Computed values

r2SCAN meta-GGA predicts that the Y_In defect in cubic InP (F-43m, #216) (charge 0) (remark: such values missed their lab check, which had only other elements; one k-point can split like atoms by about 0.3 eV) has an initial-state P 2p binding-energy shift from the perfect crystal (mean over 4 atoms 2.7 Å from the defect's centre) of -0.44 eV, an initial-state In 3d binding-energy shift from the perfect crystal (mean over 11 atoms 4.2 Å from the defect's centre) of 0.00 eV and an initial-state P 2p binding-energy shift from the perfect crystal (mean over 4 atoms 4.9 Å from the defect's centre) of 0.02 eV.